DFT results

monoclinic In<sub>2</sub>GaP<sub>2</sub>As in Pm, No. 6
functional: HSE06
computed largest gap near E<sub>F</sub>: 1.152 eV
computed gap between the highest occupied and lowest unoccupied levels: 1.152 eV